Computed values

WRuN (P4/nmm) by DFT (PBEsol) → bulk modulus 359 GPa
RuAl2 (I4/mmm) by PET-OMAD-S (machine-learned potential) → bulk modulus 167 GPa
BeSO4 (I-4) by PET-OMat-S (machine-learned potential) → bulk modulus 34 GPa
B2 CoGa (Pm-3m) by DFT (PBEsol) → bulk modulus 204 GPa